According to SevenNet-0 (machine-learned potential), PrOCl(1 0 0) (space group No. 129) (3.9-Å-thick slab) has a surface energy σ of 0.42 J/m².
According to DFT (PBE), Ru3Ir(1 0 0) (space group No. 44) (4.0-Å-thick slab) (remark: doubtful: it includes the strain energy of another functional's geometry) has a surface energy σ of 3.24 J/m².
According to SevenNet-l3i5 (machine-learned potential), rock-salt NbC(0 0 1) (space group No. 225) (13.3-Å-thick slab) has a surface energy σ of 1.57 J/m². Experimentally, NbC (Fm-3m) has a mean surface energy of 2.35 J/m².
According to PBE+D3(BJ), α-quartz GeO2(0001) (7.6-Å-thick slab) (remark: doubtful: it includes the strain energy of another functional's geometry) has a surface energy σ of 0.99 J/m².
At the DFT-LDA level, a (10-10)-oriented surface of sudburyite (PdSb) (space group No. 194) (10.5-Å-thick slab) shows a surface energy σ of 0.98 J/m².
According to DFT-LDA, the (100) surface of Hg2ZnSeTe2 (space group Imm2) (8.8 Å film) has a surface energy σ of 0.32 J/m².
According to DFT (PBE), Sc2AlIn3N6(0 1 0) (space group No. 12) (4.8-Å-thick slab) (remark: doubtful: it includes the strain energy of another functional's geometry) has a surface energy σ of 1.93 J/m².
According to MACE-MPA-0 (machine-learned potential), FePtGeSi(1 0 0) (space group No. 4) (14.2-Å-thick slab) has a surface energy σ of 1.03 J/m².
According to DFT (PBE), beta1-NiZn(1 1 0) (11.5-Å-thick slab) has a surface energy σ of 1.62 J/m².
According to DFT (PBE), Heusler VMn2Al(1 1 0) (8.2-Å-thick slab) (remark: doubtful) has a surface energy σ of 2.37 J/m².
At the DFT (PBEsol) level, PdNiSi2(0 1 0) (space group No. 31) (16.1-Å-thick slab) shows a surface energy σ of 1.96 J/m².
According to PET-OMat-S (machine-learned potential), CrB-type CaSi(0 0 1) (5.8-Å-thick slab) has a surface energy σ of 0.89 J/m².